DFT results

Within r2SCAN, the (001) face of ZrO2 (zirconium(IV) oxide) [No. 137] (O-terminated, with Zr beneath, from the bulk band edges) is found to have an ionization energy of 8.15 eV.

The (21-34) surface of Sc3GaO6 [R-3] (ending in Sc2O3 over Sc2Ga2O6) was studied in r2SCAN, where its occupied surface-state energy referenced to the valence band top equals 0.76 eV, its energy separation of unfilled surface states below the conduction-band bottom equals 0.55 eV and its half the trace of the surface stress tensor (tensile positive) equals 0.7 N/m.